transition-state theory on r2SCAN+rVV10 gives one platinum atom adsorbed on a 1T-phase HfS₂ monolayer (remark: this method missed its lab check on barriers) a rate constant k_hop(25 °C) per path, easiest direction of 110 s⁻¹, a rate constant k_hop(100 °C) per path, easiest direction of 13000 s⁻¹, a rate constant k_hop(250 °C) per path, easiest direction of 3e+06 s⁻¹ and a rate constant k_hop(400 °C) per path, easiest direction of 5.9e+07 s⁻¹.
PBEsol gives a Br interstitial in ZnO (zinc oxide) (ground-state configuration along the migration path) (remark: a rival form or path lies close; not checked against measurements) a lowest eigenvalue of the elastic dipole tensor in charge state -1, with the Fermi level at the VBM (positive for lattice expansion) of 19.9 eV, a second-largest principal value of the elastic dipole tensor Pij at q = -1 with the Fermi level at the valence band edge (positive sign for expansion) of 20.2 eV and a highest elastic dipole principal value for the defect with charge -1, Fermi level at the top of the valence band (expansion positive) of 23.1 eV.
r2SCAN on HSE06 geometries gives Ag substituting for Ga in monoclinic gallium(III) oxide (charge +1, spin 1/2, on the Ga site with 6 O at a mean 2.00 Å, about C1 symmetry, nucleus: Ga with 4 O at 1.83 to 1.85 Å, 1.85 Å from the atom with the most spin) (remark: the isotropic part lacks core polarization; in a test radical the isotropic part was over 25% off the all-electron value) an isotropic hf interaction constant a of ⁶⁹Ga of -35.3 MHz and an anisotropic part (A∥ − a_iso)/2 of the ⁶⁹Ga hyperfine interaction of 2.58 MHz.
PBE0-D3(BJ)//ωB97X-D3(BJ) predicts that the gas-phase dissociative electron attachment e⁻ + Hf(OMe)4(OMe2) → Hf(OMe)4⁻ + Me2O (remark: not checked against measurements) has a 0 K thermochemical threshold energy of 1.10 eV.
optB88-vdW//rev-vdW-DF2 predicts that the reaction Si(CH3)2(N(CH3)2)* → Si(CH3)(N(CH3)2)* + CH3* on W(110) (remark: the same calculation in rev-vdW-DF2 missed its lab check) has an intrinsic activation energy of the surface step, from the adsorbed reactant of 0.60 eV.
ωB97X-D3(BJ) predicts that the gas-phase silylation reaction ZrF₄ + SiHCl₃ → Zr(SiCl₃)F₃ + HF has a bond length r(Zr–F) (reactant 1, reacting bond) of 1.90 Å, a Mayer bond order in reactant 1 of the Zr–F bond involved in the reaction of 0.92, a Zr partial charge in the first reactant (Hirshfeld scheme) of 1.06 e, a r(H-Si) for the reacting bond of reactant 2 of 1.47 Å and a Mayer bond order of the reacting H-Si bond in the second reactant of 0.94.
r2SCAN+rVV10 gives a surface Cu atom (bonded to 2 H and O, and to Si of the adsorbate; 0.3 Å below the adsorbate-free surface's top heavy atom) beside reacted SiH2(NEt2)2 (split into C8H21N2Si (on Cu and O) and H (on Cu)) on clean Cu₂O(111) surface (θ = 0.81 nm⁻²) (remark: another termination may be more stable; the surface is metastable, as it has a lower form; includes a rearrangement of the slab; other products may be lower) a minimum Cu–H bond length of 1.67 Å, a longest Cu–H bond length of 1.78 Å, a Cu-O bond distance of 1.92 Å and a copper–silicon bond distance to the adsorbate of 2.70 Å.
r2SCAN predicts that an O atom (bonded to 2 In and 1 Zn; 3.17 Å from the defect) at interstitial H (charge -1; as H on metal; nearest metals Zn at 1.7 Å, In at 2.1 Å, In at 3.0 Å, Zn at 3.3 Å and In at 3.9 Å) in a-InZnO (In:Zn = 2:1) (remark: not checked against measurements; a learned potential made the glass; usually not the lowest form at this charge; without the cell's charged background, about 0.2 eV higher per unit of positive charge; with the core hole its sign may differ) has an initial-state O 1s core-level binding energy shift relative to the O average in the defect-free film of -0.09 eV and an initial-state oxygen 1s core-electron binding energy minus that of the same atom without the defect of 0.01 eV.
HSE06 predicts that tetragonal (P42/nmc) Hf₀.₅Zr₀.₅O₂ co-doped with 6.25 at.% Ga and 6.25 at.% P (cation basis) (fully relaxed, single Hf₁₄Zr₁₄Ga₂P₂O₆₄ SQS) (remark: not checked against measurements; the tetragonal cell is distorted, and is tetragonal only on average) has a calculated bandgap (counting any defect levels) of 5.83 eV.
r2SCAN on HSE06 geometries gives a complex of Sn substituting for Hf and Zr substituting for Hf in monoclinic hafnia [P2₁/c, no. 14] (charge -1, spin 1/2, about C1 symmetry, nucleus: O with 2 Hf at 2.01 to 2.10 Å and 1 Sn at 2.07 Å, 2.07 Å from the atom with the most spin) (remark: this charge is never the stable one) a ¹⁷O quadrupole coupling constant of -1.95 MHz and a spin-up minus spin-down electron count in the atom's Voronoi cell of 0.060 electrons.
PBEsol + harmonic transition-state theory on rescaled r2SCAN geometries and vibrations gives F hopping between interstitial positions in MoSi₂ (molybdenum disilicide) [I4/mmm, no. 139] (fastest direction, in the (001) plane, at 1 bar F₂, assuming a dilute solution and no compound formation) (remark: not checked against measurements) a log₁₀ of the permeability Φ (atoms m⁻¹ s⁻¹) at 100 °C of -21.3, a log₁₀ of the permeability Φ (atoms m⁻¹ s⁻¹) at 400 °C of -3.7 and a log₁₀ of the permeability Φ (atoms m⁻¹ s⁻¹) at 800 °C of 4.6.
r2SCAN gives an O atom (bonded to 1 Ga and 2 Zn; 3.62 Å from the defect) at an O vacancy holding one H (charge -1; as H on metal; the missing O was bonded to 1 Ga and 3 Zn; nearest metals Ga at 1.6 Å, Zn at 1.8 Å, Zn at 2.1 Å, Zn at 2.7 Å and Ga at 3.2 Å) in amorphous Ga-Zn oxide (Ga:Zn = 1:5) (remark: not checked against measurements; a learned potential made the glass; metals trap two of the electrons, and in HSE06 such forms are almost never as stable as charge +1; without the cell's charged background, about 0.2 eV higher per unit of positive charge; with the core hole its sign may differ) an initial-state O 1s core-level binding energy shift relative to the O average in the defect-free film of -0.26 eV and an initial-state oxygen 1s core-electron binding energy minus that of the same atom without the defect of -0.07 eV.